| Compound | Space group | Functional | Result |
|---|---|---|---|
| BaGa₂O₃S | #44 | GW (G₀W₀@r2SCAN) | theoretical Eg (direct) 5.22 eV; quasi-particle pole strength at the valence band top 0.79; quasi-particle pole strength at the conduction band bottom 0.83; theoretical fundamental gap including spin–orbit effects 5.16 eV; theoretical lowest direct energy gap with spin–orbit effects 5.21 eV |
| MgNi₂AsO₆ | #1 | HSE06 | theoretical Eg (direct) 2.24 eV |
| Ag3Mg2(PO4)3 | C2/c | HSE06 | theoretical Eg (direct) 1.11 eV |
| Ca3WN4 | Pnma | HSE06 | theoretical Eg (direct) 3.49 eV; theoretical fundamental gap including spin–orbit effects 3.47 eV; theoretical lowest direct energy gap with spin–orbit effects 3.49 eV |
| C₆H₁₀N₂S₂ | #15 | HSE06 | theoretical Eg (direct) 2.85 eV; theoretical fundamental gap including spin–orbit effects 2.75 eV |
| Fr₂NaEuBr₆ | #225 | HSE06 | theoretical Eg (direct) 1.60 eV |
| Cm₂PoS₂ | #164 | r2SCAN+rVV10 | theoretical Eg (direct) 2.14 eV |
| Cs₃Tl₃VBr₈ | #166 | r2SCAN+U+rVV10 | theoretical Eg (direct) 2.68 eV; theoretical fundamental gap including spin–orbit effects 2.32 eV |